Computed values

| Formula | System | Method | Remark | Result |
|---|---|---|---|---|
| Si vacancy near the SiO2/4H-SiC(0001) and (000-1) interfaces | 3.2 Å into the 4H-SiC from interface 1, the Si face, (0001), of 4H-SiC against SiO2, at a site bonded to 4 C | hybrid DFT (HSE06) | one site in one model | net spin moment (charge state -3) 1 μB; shortest distance across the vacancy, C-C (charge state -3) 3.36 Å; largest Hirshfeld spin of one atom, on C (charge state -3) 0.54 μB |
| amorphous indium-gallium oxide (1:1 In:Ga) | O atom (neighbours In at 2.05 Å (which has 5 O), In at 2.09 Å (6 O), In at 2.09 Å (6 O)), defect-free, quenched sample 2, rearranged to a lower form, 1 eV broadening, energy scale calibrated to ZnO's measured peak | r2SCAN with a full core hole | such values missed their lab check; a learned potential made the glass | onset of the O K-edge absorption (where the cross-section reaches 0.25 Mb) 531.27 eV; centroid of the O K-edge absorption (over 528 to 548 eV) 538.26 eV; peak energy of the O K-edge absorption (1st of 3 peaks) 533.1 eV; peak energy of the O K-edge absorption (2nd of 3 peaks) 537.2 eV; peak energy of the O K-edge absorption (3rd of 3 peaks) 539.9 eV |
| isolated CH4 molecule on unsupported graphene with a V_6 pore (one hexagon removed) lined by 6 N atoms in place of C | - | rev-vdW-DF2 on r2SCAN+rVV10 geometries | r2SCAN+rVV10 missed its lab check on the few such cases measured; the molecule can also react with the sheet; partly strain, at r2SCAN+rVV10's lattice constant | energy relative to the free gas (at the transition state for passing through) 1.28 eV; barrier to pass through the sheet from its physisorption well 1.46 eV |
| a-Al2O3 slab with 7.2 surface OH per nm² | reaction O-H* + GaCl3 → O-GaCl2* + HCl, 1.11 nm² cell | ωB97M-V//r2SCAN+rVV10 | not checked against measurements; one patch of a glass that a learned potential made; other bonds change too; the slab has a lower form | reaction energy (from the separated reactants to the adsorbed products) -1.11 eV; reaction energy (from the separated reactants to the separated products) -0.77 eV; desorption energy of the gaseous product 0.34 eV |